DFT results

Within HSE, La2Pd6SnGe [C2/m] is found to have a density of states within about 0.4 eV of the Fermi energy of 0.357 states/eV per atom and an enthalpy of mixing ΔH_mix from the Imma end members LaPd3Ge and LaPd3Sn of 1.281 meV per atom.

Within HLE17, Tl_Hg in Mg2HgZnS4 [P3m1] (1 in 4) (remark: doubtful: the moment doesn't fit the electron count, so bands are partly filled on this k-mesh) is found to have a calculated maximum gap around the Fermi energy of 0.836 eV and a calculated HOMO-LUMO energy gap ΔEHL of 0.000 eV.

Within GGA-PBEsol, Li2HCl [R-3m] is found to have an E_f of -1.07 eV per atom.

Within r²SCAN+SOC, Ca_Mg (site 1 of 4) in Mg9In2Al [P4/mmm] (1 in 36) is found to have a density of states within about 0.4 eV of the Fermi energy of 0.392 states/eV per atom.

N substituting for O (site 4 of 4) in HfSn3O8 [P2] (1 in 16) was studied in r²SCAN, where its total spin moment ms of the cell equals 1 μB and its largest atomic spin magnetic moment equals 0.766 μB.

Within r²SCAN+rVV10+SOC, In_Si (next to 4 Si and 4 Zr) in zirconium disilicide (ZrSi2) [C2/c] (1 in 20) is found to have a density of states within about 0.4 eV of the Fermi energy of 0.206 states/eV per atom.

Ga_Te in a sheet of TeSe2 (1 in 16) was studied in r²SCAN, where its electron work function equals 5.76 eV.

Pd7Ge [Fm-3m] was studied in r²SCAN, where its density of states within about 0.4 eV of the Fermi energy equals 1.091 states/eV per atom.